Calculated properties

UCuGa (space group P63/mmc) by DFT (PBEsol) → cell parameter a 4.577 Å, lattice parameter c 5.526 Å, density ρ 12.30 g cm⁻³, average nearest-neighbor distance 2.683 Å
Ca2Cu2PAs (space group P-6m2) by rSCAN → volume 19 Å3/atom
Lu-Al-Ga compound LuAl<sub>2</sub>Ga<sub>6</sub> (space group P6/mmm, #191) by r2SCAN meta-GGA → formation energy from the elements -0.1 eV/atom
Hf<sub>3</sub>Pd<sub>4</sub>Si<sub>4</sub> (hafnium palladium silicide) (space group Immm, #71) by r2SCAN+SOC (remark: doubtful: the average over energy may be far from the value at the Fermi level itself, and can even change the other way) → D(E) averaged from about 0.4 eV below to about 0.4 eV above E<sub>F</sub> 0.301 states/eV per atom